First-principles data

hexagonal 4H-SiC(11$\bar{2}$0), initially bare, with Br adsorbed at 3.7 per nm², 1.07 nm² cell; r2SCAN+rVV10; n$_{bb}$,broken per simulation cell 0